First-principles data

ordered Mg$_{0.25}$Zn$_{0.75}$Se in P$\bar{4}$3m, no. 215, Sc$_{\mathrm{Mg}}$ center, alloy with ordered site occupancies by DD-RSH-CAM -> nearest-neighbour Sc–Se distance, charge state +1 2.56 angstrom, Δr(Sc) from the lattice site, q = +1 0.01 angstrom, nearest-neighbour Sc–Se distance, charge state 0 2.62 angstrom, Δr(Sc) from the lattice site, q = 0 0.01 angstrom